Zn2VO4 (Imma); Boltzmann equation in r²SCAN+U (remark: without scattering by spins); ratio of κph along the most conductive direction to that along the least conductive (300 K, Boltzmann equation, r²SCAN+U): 1.50; minimum over directions of the lattice thermal conductivity κl at room temperature from Boltzmann transport using r2SCAN with a Hubbard U correction: 5.78 W/mK; isotropically averaged lattice contribution to the thermal conductivity at room temperature (DFT+U, r2SCAN functional): 6.80 W/mK